{"compound": "pristine W(110)", "system": "bis(ethylcyclopentadienyl)ruthenium adsorbed on a full inhibitor layer of ethanol (bound by EtOH → C2H5O* + ½ H2; 6.7 per nm²), supercell area of 1.48 nm²", "method": "r2SCAN+rVV10", "minimum C(molecule)–H(inhibitor) distance [Å]": 2.58, "h(Ru) of the precursor above the uppermost heavy atom of the unperturbed layer [Å]": 3.8, "Bader net charge of the adsorbate [e]": 0.00}